Simulation summary

| formula | symmetry | theory | remark | calculated VBM–CBM gap [eV] |
|---|---|---|---|---|
| Pu2Pt2In | P4/mbm | HSE | not the ground state | 0.00 |